Calculated properties

Compound; Case; Theory; Remark; Quadrupole coupling C_Q of ¹⁷O [MHz]
amorphous phase of InGaZnO4 (3 K/ps quench); "O atom (bonded to 2 In and 2 Zn; 2.17 Å from the defect) at interstitial H (charge -1; as H on metal; nearest metals In at 1.8 Å, Zn at 1.9 Å, Zn at 2.1 Å, Zn at 2.3 Å and In at 3.2 Å)"; LAK on r2SCAN geometries; "such values missed their lab check; a learned potential made the glass; usually not the lowest form at this charge; includes a lasting rearrangement of the glass"; 3.01